Computed values

With r2SCAN meta-GGA, we obtain for P on Zn's site in zinc-blende ZnS (F-43m) an on-site magnetic moment of P in the -2 charge state, integrated over the PAW sphere of 0.33 μ_B.